DFT results

| crystal | space group | system | experiment | functional | computed smallest direct gap [eV] |
|---|---|---|---|---|---|
| PbSi4C5 | R3m, #160 | -0.5% uniaxial strain along [0001] | - | GFN1-xTB (tight binding) | 2.334 |
| ordered Hg0.25Zn0.75S | P3m1, #156 | -1.5% biaxial strain in the (0001) plane | - | LDA | 0.673 |
| zinc-blende ZnO | - | -1.5% biaxial strain in the (110) plane | unstrained ZnO (zinc blende, F-43m): band gap = 3.27 eV | PBE0@PBE | 3.168 |
| Sr3Ti2SnO9 | P4/mmm, #123 | -0.8% uniaxial strain along [001] | - | PBE | 2.293 |
| SnSi3 | P3m1 | - | - | r2SCAN | 0.434 |
| CdPbSSe | R3m | +1.6% biaxial strain in the (0001) plane | - | PBE | 0.844 |
| LuSiGeNbO8 | I-4m2 | at 2 GPa | - | HSE06+D3(BJ)-ATM | 4.629 |
| WTeO6 | P4mm, #99 | - | - | LDA | 1.315 |
| ordered In0.25Al0.75N | P3m1, #156 | -1% biaxial strain in the (0001) plane | - | GW (G0W0 from PBE) | 2.514 |
| ordered Cd0.5Zn0.5Te | P3m1, #156 | - | - | HSE06@PBE | 1.602 |
| Ga4Al2P5As | Pmm2, #25 | at 2 GPa | - | r²SCAN0+D4 | 3.044 |
| ordered Sn0.5Si0.5Se2 | C2, #5 | - | - | HSE06@PBE | 1.779 |
| ordered Hf0.2Zr0.8O2 | I4/m, #87 | +0.5% biaxial strain in the (100) plane | - | HSE06 | 5.256 |
| ordered Si2.5Ge0.5N4 | Pm, #6 | -1.5% biaxial strain in the (001) plane | - | PBE | 4.145 |
| ordered Ga0.5Al0.5P0.5Sb0.5 | Pmm2, #25 | - | - | PW91 | 0.390 |
| corundum-type Mg4Ta2O9 | P-3c1 | - | - | HSE06 | 5.896 |
| rutile-type magnesium fluoride | - | -1% biaxial strain in the (001) plane | unstrained MgF2 (P42/mnm): band gap = 12.2 eV | HSE06@PBE | 9.170 |
| Ti3SiO8 | P2/m, #10 | -3.6% biaxial strain in the (001) plane | - | HSE03 | 2.968 |
| ordered Mg0.75Zn0.25O | Pm-3m, #221 | +1.6% biaxial strain in the (001) plane | - | GW (G0W0 from PBE) | 4.912 |
| InAlO3 | R32, #155 | +3% uniaxial strain along [1-100], other dimensions held | - | HSE06@PBE | 4.141 |
| ordered AlP0.5As0.5 | P3m1, #156 | +3% uniaxial strain along [0001], other dimensions held | - | r²SCAN+D3(BJ) | 2.520 |
| LaLuAl2O6 | P4/mmm, #123 | - | - | LAK | 4.326 |
| YTaBr7Cl | P1 | +1.2% biaxial strain in the (100) plane | - | r2SCAN | 1.742 |
| Al2B3N4P | Imm2, #44 | - | - | r2SCAN | 1.388 |